Calculated properties

Calculations on As3HfLa2Rh4 (space group P-4m2, #115) with r2SCAN yield an interband contribution to ε2 at 3 eV of 16 and an interband contribution to ε2 at 5 eV of 9.4. Calculations on AgCs2Se8U3 (space group Cm, #8) with r²SCAN+rVV10 yield a DOS(EF) (with SOC) of 0.06 per eV per atom. With r²SCAN+U, we obtain for InMn2O5 (space group Cmcm, #63) a single-crystal elastic constant C44 of 88.0 GPa, a single-crystal elastic constant C55 of 60.7 GPa and a single-crystal elastic constant C66 of 34.5 GPa. With r²SCAN+rVV10, we obtain for Se6Y5 (space group C2/m, #12) an interband contribution to ε2 at 3 eV of 1.5 and an interband contribution to ε2 at 5 eV of 7.4. Calculations on Ba2BiPd3Sn4 (space group P-4m2, #115) with r2SCAN yield an abs. cross section per particle volume (small sphere in water, 400–700 nm) of 21 μm²/μm³ and an abs. cross section per particle volume (small sphere in water, 700–1350 nm) of 6.2 μm²/μm³. Calculations on C16H15N3O2S (space group P-1, #2) with r²SCAN+rVV10 yield a Vzz(S) of 2.98 ×10²¹ V/m², a S-site field-gradient asymmetry parameter of 0.10, an absolute value of eQV_zz/h at the sulfur nucleus of 5.00 MHz and a highest NQR transition frequency for S of 2.50 MHz. With r2SCAN, we obtain for AsF4Rb (space group P21, #4) an average volume of rubidium atoms by Bader partitioning of 26.3 Å3, an average volume of arsenic atoms by Bader partitioning of 15.5 Å3 and an average volume of fluorine atoms by Bader partitioning of 16.3 Å3. Calculations on Mg3MnO4 (space group I4/mmm, #139) with r²SCAN+U shifted to the HSE06 gap yield an ordinary refractive index at 589 nm of 1.84 and a refractive index nc at 589 nm of 1.81. Calculations on La3NbSb5 (space group P63/mcm, #193) with r²SCAN+rVV10 yield a number of electrons in occupied 5d states per La atom of 2.2, a number of electrons in occupied 4f states per La atom of 0.2, a La 4f-band center vs. EF (occupied states) of -1.58 eV, a number of electrons in occupied 4d states per Nb atom of 4.2, a Nb 4d-band center vs. EF (occupied states) of -2.70 eV and a number of electrons in occupied 5s states per Sb atom of 1.5. With r2SCAN, we obtain for Y2Ni3ZnSn4 (space group P-4m2) a number of electrons in occupied 5s states per Sn atom of 1.4, a Sn 5s-band center vs. EF (occupied states) of -8.11 eV, a number of electrons in occupied 5p states per Sn atom of 3.1 and a Sn 5p-band center vs. EF (occupied states) of -3.34 eV. With r2SCAN, we obtain for Co2FeGa (space group P4/mmm, #123) a compression modulus of 197 GPa. Calculations on U4CoGa12 (space group Im-3m) with r2SCAN yield an average volume of uranium atoms by Bader partitioning of 21.3 Å3, an average volume of cobalt atoms by Bader partitioning of 14.4 Å3 and an average volume of gallium atoms by Bader partitioning of 17.8 Å3. With r2SCAN, we obtain for GaPdPt14 (space group Amm2, #38) a resistivity × MFP, worst axis of 16.3 ×10⁻¹⁶ Ω m². Calculations on MgRh5Ti4 (space group P4/mmm, #123) with r2SCAN yield a resistivity × MFP, worst axis of 49.8 ×10⁻¹⁶ Ω m². With r²SCAN with spin–orbit coupling, we obtain for AlInS4Zn (space group I-4, #82) a spin-orbit split-off energy of 0.072 eV, a spin splitting ΔEVB of 0.00 meV and a magnitude of the conduction-band spin splitting of 0.00 meV. With r2SCAN, we obtain for Y7Pt5In6Ge3 (space group P-6) an Y 4d projected DOS at the Fermi level (states/eV per Y atom) of 0.42, a Pt 5d projected DOS at the Fermi level (states/eV per Pt atom) of 0.10, an In 5s projected DOS at the Fermi level (states/eV per In atom) of 0.017, an In 5p projected DOS at the Fermi level (states/eV per In atom) of 0.25, a Ge 4s projected DOS at the Fermi level (states/eV per Ge atom) of 0.009 and a Ge 4p projected DOS at the Fermi level (states/eV per Ge atom) of 0.15. With r2SCAN, we obtain for Zr2Ni3AuAl2 (space group P3m1) a shear modulus G of 75.7 GPa, a Young's modulus of elasticity of 196 GPa, a Poisson's coefficient ν of 0.29, a volumetric mass density of 8.19 g/cc, a bulk modulus B of 159 GPa and a universal anisotropic index of 0.08. With r2SCAN, we obtain for Cu13MoS16Si3 (space group P-43n, #218) a S 3p-band center vs. EF (occupied states) of -4.23 eV. With r2SCAN, we obtain for Cu3GeNi4 (space group Pmma, #51) a Vzz(Ge) of -3.13 ×10²¹ V/m², a Ge-site field-gradient asymmetry parameter of 0.18, an absolute value of eQV_zz/h at the germanium nucleus of 14.8 MHz and a highest NQR transition frequency for Ge of 2.47 MHz. Calculations on BaH2O (space group P4/nmm, #129) with r2SCAN yield an enthalpy of formation of -1.47 eV/atom. With r²SCAN+U, we obtain for Ca3Mn2O14Si4 (space group C2/c, #15) a depth of the other spin channel's band edge below the valence band maximum of 0.67 eV and a CBM offset between the two spin channels of 1.45 eV. Calculations on Ni2S3Tl (space group R-3m, #166) with r2SCAN yield an energy separation between the two highest valence bands of 0.19 eV. With r2SCAN, we obtain for Fe2Ga3Mn4 (space group P-3m1, #164) a minimum iron–gallium bond distance d_min of 2.48 Å and a minimum manganese–gallium bond distance d_min of 2.55 Å. With r²SCAN+rVV10, we obtain for zinc phosphinate (Zn(H2PO2)2) (space group Pmma, #51) a number of electrons in occupied 2p states per O atom of 5.1 and a mean energy of the filled oxygen 2p states measured from the valence band edge of -2.75 eV. With r2SCAN, we obtain for MgAg2Zn (space group I-4m2) an interband contribution to ε2 at 0.5 eV of 37, an interband contribution to ε2 at 0.75 eV of 59, an interband contribution to ε2 at 1 eV of 55, an interband contribution to ε2 at 1.25 eV of 30, an interband contribution to ε2 at 1.5 eV of 20 and an interband contribution to ε2 at 2 eV of 14. With r2SCAN, we obtain for Ba2BiIr3O12 (space group C2/m) a number of electrons in occupied 5d states per Ir atom of 6.2, an Ir 5d-band center vs. EF (occupied states) of -4.46 eV, a number of electrons in occupied 2p states per O atom of 4.9 and an O 2p-band center vs. EF (occupied states) of -3.49 eV. With r2SCAN, we obtain for Sc6SiAs2Se3 (space group C2/m) a Drude plasma frequency of 3.99 eV, an rms electron group velocity at EF of 6.27 ×10⁵ m/s, an interconnect figure of merit ρλ of 20.0 ×10⁻¹⁶ Ω m², a min. plasma freq. of 3.71 eV, a ħω_p (max) of 4.15 eV and a product of bulk resistivity and mean free path (ρ0λ) along the optimal axis of 18.7 ×10⁻¹⁶ Ω m². With r²SCAN shifted to the HSE06 gap, we obtain for PtSi64 (space group R-3m, #166) an ordinary refractive index at 589 nm of 3.99 and a refractive index nc at 589 nm of 3.88. Calculations on BrHSSr (space group P63mc, #186) with r²SCAN+rVV10 yield a mh (∥ ab) of 3.4 m_e and a hole mass parallel to the c-axis of 1.3 m_e. With r2SCAN, we obtain for the 119Sn Mössbauer parameters of Ag4Ca2Ga3Sn (space group P-4m2, #115) a δ(Sn) relative to CaSnO3 or SnO2 of 2.03 mm/s, a quadrupole splitting (QS) at the Sn site of 0.91 mm/s, a Vzz(Sn) of -11.0 ×10²¹ V/m² and a Sn-site field-gradient asymmetry parameter of 0.00. With r2SCAN, we obtain for L10 AuPd a resistivity × MFP, worst axis of 12.7 ×10⁻¹⁶ Ω m². With r2SCAN, we obtain for C16H28N6O16U2 (space group P-1) an electronic band gap at the r2SCAN level without SOC of 2.02 eV.